Calculated properties

orthorhombic AlAg₄ (Cmmm, No. 65) by DFT-LDA -> average DOS within approximately ±0.2 eV of the Fermi level 0.293 states/eV per atom